Computed values

With PBE0-D3(BJ) on r2SCAN+rVV10 geometries, we obtain for one He atom in amorphous SiOₓ with x = 1.5 (modelled as Si44O66) (at one cell's bottleneck, in a ring of 7 Si and 7 O atoms, centred 2.3 Å from the nearest atom of the undisturbed glass, closest contact He to O 2.42 Å) (remark: not checked against measurements; the glass is a bond-switching model) an overall permeation barrier along the optimal minimum-energy path (MEP) through the glass, referenced to the isolated gas species of 0.16 eV and an overall diffusion barrier along the optimal minimum-energy path (MEP) through the glass, referenced to the lowest-energy site of 0.22 eV. Calculations on one Ne atom in amorphous LaAlO3 (at one cell's bottleneck, in a ring of 2 Al, 2 La and 4 O atoms, centred 1.35 Å from the nearest atom of the undisturbed glass, closest contact Ne to O 2.32 Å) with PBE0-D3(BJ) on r2SCAN+rVV10 geometries (remark: not checked against measurements; a learned potential made the glass; bonds of the glass change; the top is approximate, as no saddle converged) yield an overall permeation barrier along the optimal minimum-energy path (MEP) through the glass, referenced to the isolated gas species of 2.09 eV and an overall diffusion barrier along the optimal minimum-energy path (MEP) through the glass, referenced to the lowest-energy site of 1.65 eV. Calculations on one He atom in borosilicate glass with four B to 15 Si (modelled as Si30B8O72) (at one cell's bottleneck, in a ring of 8 Si, 2 B and 10 O atoms, centred 2.48 Å from the nearest atom of the undisturbed glass, closest contact He to O 2.55 Å) with r2SCAN+rVV10 (remark: not checked against measurements; the glass is a bond-switching model) yield an overall permeation barrier along the optimal minimum-energy path (MEP) through the glass, referenced to the isolated gas species of 0.07 eV, an overall diffusion barrier along the optimal minimum-energy path (MEP) through the glass, referenced to the lowest-energy site of 0.11 eV and a ZPE correction to the activation energy of permeation of 0.03 eV. With rev-vdW-DF2 on r2SCAN+rVV10 geometries, we obtain for one Ar atom in amorphous Sc2O3 network (one amorphous cell, at the diffusion path's bottleneck, nearest atom 1.19 Å from its center in the gas-free matrix, minimum penetrant–matrix distance Ar–Sc 2.52 Å) (remark: not checked against measurements; a learned potential made the glass; bonds of the glass change; what the saddle joins is unconfirmed; a lower path may be missing; the top is approximate, as no saddle converged) an overall permeation barrier along the optimal minimum-energy path (MEP) through the glass, referenced to the isolated gas species of 5.04 eV and an overall diffusion barrier along the optimal minimum-energy path (MEP) through the glass, referenced to the lowest-energy site of 3.40 eV.